First-principles data

Within r²SCAN, In2Ga2SbN5 (R3m) is found to have a density of 6.522 g/cm^3, an avg. NN distance r_NN of 2.044 Å, an a-axis lattice constant of 3.361 Å, a lattice parameter c of 43.78 Å and a mean distance d_avg of the 4 nearest atoms from the Sb site of 2.302 Å. Within PBEsol, SrCd2Al3 (P6/mmm) is found to have a DOS near E_F (about ±0.2 eV) of 0.438 states/eV per atom, a VRH shear modulus G of 23.48 GPa, a polycrystalline Young's modulus (Hill) of 61.73 GPa, an elastic stiffness c11 of 86.32 GPa, an elastic stiffness c12 of 30.19 GPa and an elastic stiffness c13 of 42.64 GPa. NbZr3C2N2 (Cmmm) was studied in r²SCAN, where its calculated band gap equals 0.00 eV. Within r²SCAN, CdMg3ZnS2Te3 (Cm) is found to have a CBM effective mass of 0.20 m₀. LuScS2Cl2 (Pmm2) was studied in rVV10, where its maximum zone-centre vibrational frequency of the computational cell equals 346.9 cm-1. Zn4Br7Cl (Fmm2) was studied in rVV10, where its maximum zone-centre vibrational frequency of the computational cell equals 257.3 cm-1 and its enthalpy of mixing ΔH_mix from the P42/nmc end members ZnCl2 and ZnBr2 equals 1.804 meV/atom. LaAuS2O (P21) was studied in r²SCAN, where its calculated band gap equals 1.39 eV. La2InSbTe6 (Cm) was studied in MACE-MPA-0+D3(BJ) (machine-learned potential), where its softest optical mode frequency at q = 0 (negative if unstable) equals 14.90 cm-1. La2PtSi2Ge (Pmm2) was studied in r²SCAN, where its mean interatomic distance between silicon and its 3 nearest neighbouring atoms equals 2.435 Å. Within r²SCAN, WAg2Cu (I4/mmm) (fixed WRh2Cu cell) is found to have a DOS near E_F (about ±0.2 eV) of 0.654 states/eV per atom, an average Fermi velocity of 3.209 10⁵ m/s, a Drude ħω_p (rms average over x, y and z) of 3.981 eV, an in-plane Drude plasma frequency of 4.259 eV, a ħω_p,c of 3.356 eV and a ρ_0λ averaged over transport directions of 12.41 10⁻¹⁶ Ω m². Within r²SCAN, TaV5 (P-3m1) is found to have a volume per atom of 14.1 Å3/atom. Within LAK, Ni3SnN (Pm-3m) (+3% biaxial strain in the (111) plane) is found to have a DOS near E_F (about ±0.2 eV) of 0.613 states/eV per atom, an E_strain of 10.86 meV/atom and an average of the two in-plane principal stresses (tension taken as positive) of 4.775 GPa. Al6P5As (C222) was studied in PET-MAD-S 1.6 (machine-learned potential), where its volume per atom equals 20.9 Å3/atom. Within PBEsol, Na2RaSiS4 (I-42m) is found to have a Debye temperature (elastic) of 236.7 K. Within MACE-MPA-0 (machine-learned potential), GaAl2N3 (P-3m1) (+2% uniaxial strain along [11-20], other dimensions held) is found to have an E_strain of 5.022 meV/atom and a stress along the uniaxial loading direction (positive for tension) of 8.936 GPa. Within B3PW91, CuSiPS (R3m) is found to have a calculated band gap of 1.40 eV. YScAlN3 (P3m1) was studied in LC-ωPBE, where its calculated minimum direct band gap equals 7.706 eV. 2H-gallium monoarsenide ((11-20) biaxial strain, ε = +3%) was studied in PET-OMAD-S+D3(BJ) (machine-learned potential), where its softest optical mode frequency at q = 0 (negative if unstable) equals 55.58 cm-1. Within PBEsol, face-centered cubic aluminium (uniaxial ε_[111] = -3.6%, ε_⊥ = 0) (remark: doubtful: the k-mesh, or the interpolation on it, may be too coarse) is found to have an E_strain of 11.28 meV/atom and a stress along the uniaxial loading direction (positive for tension) of -6.923 GPa. MgTi2Pt3 (P4/mmm) was studied in HSE06, where its DOS near E_F (about ±0.2 eV) equals 0.605 states/eV per atom. V4GaC2As (P-6m2) was studied in PBEsol, where its resistivity ρ at 300 K equals 27.9 μΩ-cm. Y2In2GaN5 (R-3m) ((10-10) biaxial strain, ε = -1.5%) was studied in r²SCAN, where its calculated band gap equals 1.75 eV. Within r²SCAN, SrBi2O6 (P-31m) is found to have a VRH shear modulus G of 37.66 GPa, a polycrystalline Young's modulus (Hill) of 98.02 GPa, an elastic stiffness c11 of 179.6 GPa, an elastic stiffness c12 of 94.38 GPa and an elastic stiffness c13 of 48.84 GPa. Within HSE06, CuAg3 (P-6m2) is found to have a softest optical mode frequency at q = 0 (negative if unstable) of 47.93 cm-1. Within HSE06, CdTi2Mo (P4/mmm) is found to have a DOS near E_F (about ±0.2 eV) of 0.591 states/eV per atom and an average Fermi velocity of 3.639 10⁵ m/s. Within r²SCAN, Y4Au3Li (P4/mmm) ((001) biaxial strain, ε = +1.2%) is found to have a softest optical mode frequency at q = 0 (negative if unstable) of 34.16 cm-1. Within HSE12, Ta3W5 (Im-3m) is found to have a calculated band gap of 0.00 eV. Within r2SCANh, Sr2ZrPbO6 (Pm) is found to have a calculated minimum direct band gap of 3.234 eV. Within rVV10, Hf3S2Se3Te (P3m1) ((0001) biaxial strain, ε = -0.8%) is found to have a volume per atom of 25.3 Å3/atom. Within PBEsol, CsRbIn2Br6 (Cm) is found to have a volume per atom of 41.8 Å3/atom. hafnium(IV) telluride (I4/mmm) was studied in SCAN+rVV10, where its ΔH_f equals -0.25 eV atom⁻¹. LaMnGa (P4/nmm) was studied in HSE06 (remark: not the ground state), where its calculated band gap equals 0.00 eV.